{"compound": "In3P2As", "space_group": "#115", "system": "P-4m2 order with 22% unlike pairs", "method": "PBEsol", "energy difference ΔE with respect to the P-4m2 arrangement having 44% dissimilar-atom pairs [meV atom⁻¹]": -0.474}